Compound	Space group	Case	Method	Calculated band gap E_g [eV]	measured
2H-PbI2	P-3m1, no. 164	-3.6% biaxial (0001) strain at constant perpendicular cell length	HSE06@PBE	2.7	unstrained PbI2 (hexagonal, P-3m1): band gap 2.3 eV (300 K, direct)